First-principles data

amorphous InGaZnO4 (cooled at 270 K/ps), interstitial H (charge +1) by r²SCAN (remark: not checked against measurements; a learned potential made the glass; without the cell's charged background, about 0.2 eV higher per unit of positive charge; with the core hole its sign may differ; some sites include a lasting rearrangement of the glass) → initial-state O 1s binding-energy shift (averaged over the O other than a hydroxyl's within 4 Å of the defect, relative to the same atoms without it, mean over 32 sites) 0.10 eV, initial-state O 1s binding-energy shift (averaged over the O other than a hydroxyl's within 4 Å of the defect, relative to the same atoms without it, lowest of 32 sites) -0.10 eV, initial-state O 1s binding-energy shift (averaged over the O other than a hydroxyl's within 4 Å of the defect, relative to the same atoms without it, highest of 32 sites) 0.26 eV
amorphous indium gallium zinc oxide with an atomic ratio of In:Ga:Zn = 4:1:1, O atom (bonded to 1 In and 2 Zn; 3.40 Å from the defect) at an O vacancy (charge 0; the missing O was bonded to 2 In, 1 Ga and 1 Zn; nearest metals Ga at 1.3 Å, In at 2.0 Å, In at 2.4 Å, Zn at 2.5 Å and In at 3.5 Å) by r²SCAN (remark: not checked against measurements; a learned potential made the glass; with the core hole its sign may differ) → initial-state O 1s binding-energy shift (relative to its element's mean in the defect-free film) 0.07 eV, initial-state O 1s binding-energy shift (relative to the same atom without the defect) -0.11 eV
amorphous Ga-Zn oxide (Ga:Zn = 2:1), O atom (bonded to 2 Ga and 1 Zn; 2.93 Å from the defect) at an O vacancy holding two H (charge +2; as one H on metal and a hydroxyl; the missing O was bonded to 3 Ga; nearest metals Ga at 1.6 Å, Ga at 2.0 Å, Ga at 2.3 Å, Zn at 3.1 Å and Ga at 3.2 Å) by r²SCAN (remark: not checked against measurements; a learned potential made the glass; without the cell's charged background, about 0.2 eV higher per unit of positive charge; with the core hole its sign may differ) → initial-state O 1s binding-energy shift (relative to its element's mean in the defect-free film) 0.20 eV, initial-state O 1s binding-energy shift (relative to the same atom without the defect) 0.20 eV
indium zinc oxide (amorphous, 1 In per 1 Zn), O atom (bonded to 4 In; 3.42 Å from the defect) at interstitial H (charge -1; as a hydroxyl; nearest metals Zn at 2.7 Å, In at 2.7 Å, In at 2.8 Å, Zn at 2.8 Å and In at 3.0 Å) by r²SCAN (remark: not checked against measurements; a learned potential made the glass; it may ionize in a larger cell; metals trap two of the electrons, and in HSE06 such forms are almost never as stable as charge +1; includes a lasting rearrangement of the glass; without the cell's charged background, about 0.2 eV higher per unit of positive charge; with the core hole its sign may differ) → initial-state O 1s binding-energy shift (relative to its element's mean in the defect-free film) 0.22 eV, initial-state O 1s binding-energy shift (relative to the same atom without the defect) 0.00 eV
indium gallium oxide (amorphous, 3 In per 1 Ga), O atom (bonded to 2 In and 1 Ga; 3.15 Å from the defect) at an O vacancy (charge 0; the missing O was bonded to 2 In and 1 Ga; nearest metals Ga at 1.6 Å, In at 2.0 Å, In at 2.2 Å, Ga at 3.0 Å and In at 3.5 Å) by r²SCAN (remark: not checked against measurements; a learned potential made the glass; with the core hole its sign may differ) → initial-state O 1s binding-energy shift (relative to its element's mean in the defect-free film) 0.10 eV, initial-state O 1s binding-energy shift (relative to the same atom without the defect) -0.11 eV
Ga2O3 in the amorphous state, O atom (neighbours Ga at 1.87 Å (which has 4 O), Ga at 1.89 Å (4 O), Ga at 1.90 Å (5 O); 2.65 Å from the defect) at an O vacancy (charge 0; the missing O was bonded to 3 Ga; nearest metals Ga at 1.5 Å, Ga at 1.6 Å, Ga at 2.5 Å, Ga at 3.3 Å and Ga at 3.3 Å) by r²SCAN (remark: not checked against measurements; a learned potential made the glass; with the core hole its sign may differ) → initial-state O 1s binding-energy shift (relative to its element's mean in the defect-free film) 0.59 eV, initial-state O 1s binding-energy shift (relative to the same atom without the defect) 0.49 eV
gallium zinc oxide (amorphous, 1 Ga per 1 Zn), O atom (bonded to 4 Zn; 3.26 Å from the defect) at an O vacancy (charge 0; the missing O was bonded to 2 Ga and 2 Zn; nearest metals Zn at 1.7 Å, Ga at 1.8 Å, Ga at 1.8 Å, Zn at 2.6 Å and Zn at 3.1 Å) by r²SCAN (remark: not checked against measurements; a learned potential made the glass; with the core hole its sign may differ) → initial-state O 1s binding-energy shift (relative to its element's mean in the defect-free film) 0.31 eV, initial-state O 1s binding-energy shift (relative to the same atom without the defect) 0.19 eV
amorphous In-Ga-Zn oxide (In:Ga:Zn = 2:1:1), O atom (bonded to 2 In, 1 Ga and 1 Zn; 3.38 Å from the defect) at interstitial H (charge -1; as a hydroxyl; nearest metals In at 2.5 Å, In at 2.7 Å, Zn at 2.8 Å, Zn at 2.8 Å and In at 2.9 Å) by r²SCAN (remark: not checked against measurements; a learned potential made the glass; the structure isn't a minimum in HSE06; metals trap two of the electrons, and in HSE06 such forms are almost never as stable as charge +1; includes a lasting rearrangement of the glass; without the cell's charged background, about 0.2 eV higher per unit of positive charge; with the core hole its sign may differ) → initial-state O 1s binding-energy shift (relative to its element's mean in the defect-free film) 0.61 eV, initial-state O 1s binding-energy shift (relative to the same atom without the defect) 0.41 eV
amorphous indium gallium zinc oxide with an atomic ratio of In:Ga:Zn = 3:1:2, O atom (bonded to 2 In and 1 Zn; to 2 In and 2 Zn without the defect; 2.21 Å from the defect) at interstitial H (charge +1; as a hydroxyl; nearest metals Zn at 2.3 Å, Zn at 2.5 Å, Zn at 2.5 Å, In at 2.6 Å and In at 2.7 Å) by r²SCAN (remark: not checked against measurements; a learned potential made the glass; without the cell's charged background, about 0.2 eV higher per unit of positive charge; with the core hole its sign may differ) → initial-state O 1s binding-energy shift (relative to its element's mean in the defect-free film) 0.01 eV, initial-state O 1s binding-energy shift (relative to the same atom without the defect) -0.45 eV
amorphous In-Ga-Zn oxide (In:Ga:Zn = 4:2:3), O atom (bonded to 3 In and 1 Zn; 3.33 Å from the defect) at interstitial H (charge -1; as a hydroxyl; nearest metals Ga at 2.4 Å, Zn at 2.6 Å, Zn at 2.8 Å, In at 2.9 Å and Ga at 3.0 Å) by r²SCAN (remark: not checked against measurements; a learned potential made the glass; metals trap two of the electrons, and in HSE06 such forms are almost never as stable as charge +1; without the cell's charged background, about 0.2 eV higher per unit of positive charge; with the core hole its sign may differ) → initial-state O 1s binding-energy shift (relative to its element's mean in the defect-free film) -0.49 eV, initial-state O 1s binding-energy shift (relative to the same atom without the defect) 0.00 eV
indium gallium oxide (amorphous, 1 In per 2 Ga), O atom (bonded to 1 In and 2 Ga; to 1 In and 3 Ga without the defect; 2.09 Å from the defect) at an O vacancy (charge +2; the missing O was bonded to 1 In and 2 Ga; nearest metals Ga at 2.1 Å, In at 2.1 Å, Ga at 2.2 Å, Ga at 2.6 Å and Ga at 3.4 Å) by r²SCAN (remark: not checked against measurements; a learned potential made the glass; includes a lasting rearrangement of the glass; without the cell's charged background, about 0.2 eV higher per unit of positive charge; with the core hole its sign may differ) → initial-state O 1s binding-energy shift (relative to its element's mean in the defect-free film) 1.08 eV, initial-state O 1s binding-energy shift (relative to the same atom without the defect) 0.50 eV
In2O3 in the amorphous state, O atom (bonded to 3 In; 3.57 Å from the defect) at interstitial H (charge +1; as a hydroxyl; nearest metals In at 2.5 Å, In at 2.5 Å, In at 2.6 Å, In at 2.7 Å and In at 2.8 Å) by r²SCAN (remark: not checked against measurements; a learned potential made the glass; without the cell's charged background, about 0.2 eV higher per unit of positive charge; with the core hole its sign may differ) → initial-state O 1s binding-energy shift (relative to its element's mean in the defect-free film) -0.43 eV, initial-state O 1s binding-energy shift (relative to the same atom without the defect) 0.15 eV